DFT results

compound & system & method & remark & oxygen-17 quadrupolar coupling C_Q [MHz] \\
\hline
amorphous InGaZnO$_4$ (a-InGaZnO$_4$) & O atom (bonded to 3 Ga; 2.87 Å from the defect) at interstitial H (charge +1; as a hydroxyl; nearest metals Zn at 2.2 Å, Zn at 2.4 Å, In at 2.5 Å, Ga at 2.7 Å and Ga at 2.8 Å) & LAK on r²SCAN geometries & such values missed their lab check; a learned potential made the glass & 2.92 \\
amorphous In-Zn oxide (In:Zn = 1:1) & O atom (bonded to 3 In and 1 Zn at 2.02 to 2.19 Å), defect-free, quenched sample 3 & r²SCAN with semicore states & such values missed their lab check; a learned potential made the glass & -3.01 \\
amorphous 1:3:2 indium-gallium-zinc oxide & O atom (bonded to 3 Ga; 3.75 Å from the defect) at an O vacancy holding two H (charge 0; as two H on metals; the missing O was bonded to 2 Ga and 1 Zn; nearest metals Ga at 1.7 Å, Zn at 2.0 Å, Ga at 2.0 Å, Ga at 3.1 Å and In at 3.4 Å) & LAK on r²SCAN geometries & such values missed their lab check; a learned potential made the glass & 6.08 \\
amorphous Ga2O3 & O atom (bonded to 3 Ga; 2.63 Å from the defect) at interstitial H (charge -1; as H on metal; nearest metals Ga at 1.6 Å, Ga at 2.2 Å, Ga at 2.5 Å, Ga at 2.6 Å and Ga at 3.2 Å) & LAK on r²SCAN geometries & such values missed their lab check; a learned potential made the glass; usually not the lowest form at this charge; includes a lasting rearrangement of the glass & 5.09 \\